Q: What does DFT (PBEsol) give for YAuO2 in P63/mmc (+1% biaxial strain in the (0001) plane)?
A: The low-frequency dielectric constant is 12.2.

Task: estimate the DFT (PBEsol) result for LiHfIrSn in No. 216.
Answer: low-frequency dielectric constant 25.9

Task: estimate the DFT (PBEsol) result for KLiNb2S6 in No. 146 (remark: doubtful).
Answer: low-frequency dielectric constant 43.0

Q: What does DFT (PBEsol) give for C4H10Cl2N6O4Zn in P21/c?
A: The low-frequency dielectric constant is 5.8.

Task: estimate the DFT (PBEsol) result for AlBN2 in No. 115 (+1.5% biaxial strain parallel to (110)).
Answer: low-frequency dielectric constant 9.9

Task: estimate the DFT (PBEsol) result for Na2InAlS4 in I-4.
Answer: low-frequency dielectric constant 7.9

Task: estimate the DFT (PBEsol) result for GeSn3O8 in P2/m (remark: doubtful).
Answer: low-frequency dielectric constant 13.4

Task: estimate the DFT (PBEsol) result for PbGe4SiN8 in No. 82 (remark: doubtful).
Answer: low-frequency dielectric constant 15.8